| Compound | Space group | Functional | Calculated Eg [eV] |
|---|---|---|---|
| PbN3Cl | P21/m, monoclinic | PBE0 | 4.5 |